First-principles data

1. SnAuAg (space group R-3m): DFT-PBEsol computed VBM–CBM gap 0.0 eV
2. HgGaBr4 (space group P-1), on the lattice of HgGaCl4: r2SCAN+D3(BJ) computed VBM–CBM gap 2.7 eV